Formula & Space group & System & Method & Result \\
\hline
cubic perovskite BaNbO₃ & - & +1% biaxial (111) strain at constant perpendicular cell length & HSE06 & mean density of states in a window of roughly ±0.2 eV centred on E_F 0.180 states/eV per atom \\
BaRu₂AsP & No. 107 & - & HSE06 & mean density of states in a window of roughly ±0.2 eV centred on E_F 0.251 states/eV per atom; VRH shear modulus G 51.56 GPa; Hill-averaged Young's modulus 130.2 GPa; c11 206.8 GPa; c12 77.14 GPa; c13 54.13 GPa \\
TaOsAgO6 & P312 & +2% biaxial strain in the (0001) plane & HSE06 & mean density of states in a window of roughly ±0.2 eV centred on E_F 0.114 states/eV per atom; spin polarization near the Fermi level 100 %; maximum atom-resolved spin moment 1.765 Bohr magnetons \\
Ag₂Pd₂SbAs & No. 99 & lattice fixed to that of Rh₂Pd₂SbAs & PBEsol & mean density of states in a window of roughly ±0.2 eV centred on E_F 0.373 states/eV per atom \\
RuCu₂ & No. 164 & - & BLYP & mean density of states in a window of roughly ±0.2 eV centred on E_F 0.918 states/eV per atom; average Fermi velocity 4.111 10⁵ m/s \\
Ba3SiO & Pm-3m & on the lattice of Sr3SiO & r2SCAN & mean density of states in a window of roughly ±0.2 eV centred on E_F 0.140 states/eV per atom \\
TaSn₂S₆ & No. 148 & [112̄0]–[0001] shear strain: +0.75% & HSE12s & mean density of states in a window of roughly ±0.2 eV centred on E_F 0.193 states/eV per atom \\
WCo3Si5 & I-4m2 & - & LDA & mean density of states in a window of roughly ±0.2 eV centred on E_F 0.274 states/eV per atom \\